Simulation summary

We ran DFT-r2SCAN on trigonal VCaTeO6 in No. 163 and found that its first-order pressure coefficient of the electronic gap is -6.7 meV/GPa, its theoretical band-gap deformation potential dE_g/d ln V is 0.66 eV, its theoretical hydrostatic deformation potential of the lowest direct gap (dE/d ln V) is 0.30 eV, its relative change in magnetic moment per unit volumetric strain, (dM/M)/(dV/V) is 0.31 and its K is 99.1 GPa.

We ran r²SCAN+rVV10 on rhombohedral NpSc3K3S8 in No. 166 and found that its magnetization M is 0.00 μB per atom.

When orthorhombic Y2SrO4 in No. 63 is calculated with DFT-r2SCAN, the first-order pressure coefficient of the electronic gap is -9.4 meV/GPa, the theoretical band-gap deformation potential dE_g/d ln V is 1.21 eV, the theoretical hydrostatic deformation potential of the lowest direct gap (dE/d ln V) is 1.30 eV and the K is 128 GPa.

When rhombohedral Mg3CaBr8 in No. 166 is calculated with DFT-HSE06, the theoretical band gap is 5.37 eV.